Crystal	Symmetry	Case	Functional	Result
NaCuHgHfSSe3	P1, No. 1	-	PBEsol0	calculated band gap 2.18 eV
NaRhF6	R-3, No. 148	-	SCAN+rVV10	net moment 0.25 μB/atom
MnIrPtAl	F-43m, No. 216	-	DFT (LDA)	volume 13.6 Å³/atom
MnAlF5	Immm, No. 71	+2.4% (100) biaxial strain	DFT-PBEsol	net moment 0.71 μB/atom